Simulation summary

At the HSE06 level, ordered Sr0.2Ca0.8O (C2/m) shows a calculated energy gap of 5.16 eV.
According to r²SCAN+U, KFeCr2O7(O2) (P2_1/m) has an electron DOS effective mass of 1.2 m0, an effective density of states at the conduction band edge at 300 K of 3.5e+19 cm⁻³, a splitting between the lowest CB and the next like-spin CB of 0.03 eV, an energy offset to the CBM of the other spin channel of 0.47 eV, an effective mass of a hole (m*h) of 4.4 m0 and a density of states effective mass of holes of 5.1 m0.
At the r²SCAN+rVV10 shifted to the HSE06 gap level, Tl3Y2BiS6 (C2/m) shows a calculated E_onset − Eg of 0.89 eV, a direct optical absorption onset E_onset at 10 μm⁻¹ of 2.81 eV, an α_dir(589 nm) of 0.00 per μm and a maximum theoretical PV efficiency for a 0.5-micrometer-thick absorber (direct absorption only) of 7.9 %.
At the r2SCAN level, MgNiGa6 (R-3m) shows an E_form of -0.07 eV atom⁻¹.
At the r2SCAN level, Sr2YPt4Ge3 (P-4m2) shows an interband imaginary permittivity ε″ at 3 eV of 11 and an interband imaginary permittivity ε″ at 5 eV of 6.8.
According to r²SCAN+rVV10, MgSO4·5H2O (P-1) has a volume per atom of 8.3 Å³/atom.
According to HSE06, K2Tb2ZrS6 (C2/m) (remark: 4f levels left out) has a calculated energy gap of 2.78 eV.
At the r2SCAN level, MgPd2Pt (Fm-3m) shows a plasma frequency ωp of 2.38 eV, a √⟨v_F²⟩ of 2.96 ×10⁵ m/s and a figure of merit ρ0λ of 29.0 ×10⁻¹⁶ Ω m².